DFT results

r2SCAN gives orthorhombic Al₂SiTm₅ in No. 69 a formation energy per atom of -0.47 eV per atom.
r2SCAN predicts that tetragonal F₃K₂MoNaO₃ in No. 102 has a formation energy per atom of -2.60 eV per atom.
r2SCANh gives monoclinic BaGe₂S₄Se in No. 5 a formation energy per atom of -0.96 eV per atom.
r2SCAN predicts that alpha-NaO₃V in No. 15 has a formation energy per atom of -2.50 eV per atom. Measurements on it find a formation enthalpy of -1147 kJ/mol (monoclinic, 298 K).